{"formula": "F-43m CdTe host with indium incorporated at 6.25% of the cadmium lattice positions (9.0×10²⁰ cm⁻³)", "case": "ordered neutral dopants, r2SCAN+rVV10 lattice parameters of the pristine host, spin-orbit coupling neglected", "xc": "r2SCAN", "remark": "not checked against measurements; its carriers are neither clearly free nor bound", "mean energy of the minority-spin In s level in the conduction band (above the valence band edge) [eV]": 1.89, "bottom of the minority-spin In s level in the conduction band (above the valence band edge) [eV]": 1.70, "top of the minority-spin In s level in the conduction band (above the valence band edge) [eV]": 1.97, "filling of the minority-spin In s level in the conduction band [%]": 2, "share on In of the minority-spin In s level in the conduction band [%]": 34}